{"formula": "slab model of the orthorhombic Pca21 Hf₀.₅Zr₀.₅O₂ (010) surface (free-standing, 6 cation layers)", "case": "polar axis c, Hf and Zr in alternate planes, 1×2 cell, bare", "xc": "r2SCAN+rVV10", "remark": "not checked against measurements; it may have no barrier to the lower form; only metastable", "effective coordination number in cation layer 1 (counted from the face with the higher vacuum level)": 5.1, "effective coordination number in cation layer 2 (counted from the face with the higher vacuum level)": 6.5, "effective coordination number in cation layer 3 (counted from the face with the higher vacuum level)": 6.8, "effective coordination number in cation layer 4 (counted from the face with the higher vacuum level)": 6.7, "effective coordination number in cation layer 5 (counted from the face with the higher vacuum level)": 6.8, "effective coordination number in cation layer 6 (counted from the face with the higher vacuum level)": 5.4}
{"formula": "(0001) slab in vacuum with 6 cation layers cleaved from bulk wurtzite ZnO (space group P6_3mc)", "case": "2×2 cell, with 2 × (OH⁻ added on the positive face and H⁺ added on the negative face) per 36 Å² cell", "xc": "r2SCAN+rVV10", "remark": "not checked against measurements", "effective coordination number in cation layer 1 (counted from the polarization's positive face)": 4.3, "effective coordination number in cation layer 2 (counted from the polarization's positive face)": 4.0, "effective coordination number in cation layer 3 (counted from the polarization's positive face)": 4.0, "effective coordination number in cation layer 4 (counted from the polarization's positive face)": 4.0, "effective coordination number in cation layer 5 (counted from the polarization's positive face)": 4.0, "effective coordination number in cation layer 6 (counted from the polarization's positive face)": 3.8}